Within r²SCAN, the (100) surface plane of PtMg6 (space group Cmcm) is found to have a work function Φ of 3.5 eV. Mn6Li5O12 (space group P1) was studied in r²SCAN, where its formation energy per atom equals -2.2 eV/atom. Mg12Nd (space group I4/mmm) was studied in r²SCAN, where its bulk modulus B equals 41 GPa. Within r²SCAN, Zn3Rb2GeAs4 (space group C222) is found to have a net spin moment of 0.0 Bohr magnetons per atom. Within r²SCAN, IrNi3La2Ge4 (space group P4mm) is found to have a volume of 18 Å^3/atom. In5Ir2 (space group C2/c) was studied in r²SCAN, where its theoretical density equals 11.00 g/cm³, its ΔE vs. competing phases equals 11 meV atom⁻¹, its E_coh equals 4.00 eV/atom and its total DOS at the Fermi energy equals 0.29 per eV per atom. Within HSE06, AlZn2O2N (space group P63mc) is found to have a formation energy per atom of -1.6 eV/atom. Within r²SCAN, the H_i defect in AlY3N (space group Pm-3m) is found to have an E_b of one added H atom of 0.01 eV, a volume change on inserting one H atom of -0.1 Å³ and a change in total cell magnetisation on addition of one hydrogen atom of 0.00 Bohr magnetons. ZnY4Te3 (space group Cmcm) was studied in r2SCAN+rVV10, where its formation energy per atom equals -1.3 eV/atom. Na2Se2O7 (space group P-1) was studied in the study of doping limits (r2SCAN, against HSE06's band edges), where its p-type Fermi-level pinning energy above the valence-band maximum equals 1.25 eV. TiCrSbO6 (space group P42nm) was studied in r2SCAN+U, where its Gibbs free energy of OH adsorption equals 0.97 eV, its ΔG_O* − ΔG_OH* equals 1.33 eV and its absolute difference between 1.6 eV and the free energy change of the OH-to-O step equals 0.27 eV. Within r2SCAN+rVV10, NbRaO2N (space group P4/mmm) is found to have a theoretical density of 8.51 g/cm³, a ΔE vs. competing phases of 74 meV atom⁻¹ and an E_coh of 6.21 eV/atom. Within r2SCANh, ZnInAlO4 (space group Cmcm) is found to have a formation energy per atom of -2.3 eV/atom. Al4NiSr (space group Pmma) was studied in r²SCAN, where its theoretical density equals 3.70 g/cm³, its ΔE vs. competing phases equals 15 meV atom⁻¹, its E_coh equals 3.89 eV/atom and its total DOS at the Fermi energy equals 0.27 per eV per atom. AlIn2Sb3 (space group I-4m2) was studied in r²SCAN, where its shear modulus μ equals 25 GPa and its elastic modulus equals 65 GPa. Ni4FeGd (space group P-6m2) was studied in r²SCAN, where its largest atomic magnetic moment equals 7.14 Bohr magnetons, its saturation magnetic polarisation J_s equals 0.38 T, its absolute DOS spin polarization at E_F equals 56 % and its magnetic energy difference ΔE = E_other − E_FM (lowest-energy other order) equals -25 meV per magnetic atom. When Ni4FeGd (P6/mmm) is measured, the saturation moment per atom is 0.542 μB. Within r²SCAN, a neutral Ca vacancy in CaPdIn (space group P-62m) is found to have a M_tot(with vacancy) − M_tot(pristine) of 0.00 Bohr magnetons. Within r²SCAN, AlSi31O64 (space group C2) is found to have a theoretical density of 2.29 g/cm³, a ΔE vs. competing phases of 28 meV atom⁻¹ and an E_coh of 6.42 eV/atom. Within r²SCAN, the (310) surface plane of Cr3Si-type V3As is found to have a work function Φ of 4.0 eV. Sr3Al2O6 (space group R-3m) was studied in r2SCAN+rVV10, where its theoretical density equals 4.09 g/cm³, its ΔE vs. competing phases equals 34 meV atom⁻¹ and its E_coh equals 5.99 eV/atom. LiCa4Ni (space group C2/c) was studied in r2SCAN+rVV10, where its volume equals 31 Å^3/atom. Within r²SCAN, the (112) surface plane of SnPb3Ni4 (space group Pmmn) (non-spin-polarized) is found to have a specific surface energy of 0.9 J/m². Ba2SrP2O8 (space group R-3m) was studied in r²SCAN, where its net spin moment equals 0.0 Bohr magnetons per atom. BaCsAsS4 (space group Pnma) was studied in r²SCAN, where its net spin moment equals 0.0 Bohr magnetons per atom.